First-principles data

r2SCAN+rVV10 gives a surface Co atom (bonded to 9 Co, and to Br of the adsorbate; level with the adsorbate-free surface's top heavy atom; one of 8 alike) beside reacted SiBr4 (split into BrSi (on Co) and 3 × Br (on Co)) on bare Co(0001) (coverage 1.19 per nm²) (remark: other products may be lower) a d_min(Co–Co) of 2.41 Å, a length of the longest cobalt–cobalt bond of 2.49 Å and a bond length between surface Co and adsorbate Br of 2.45 Å.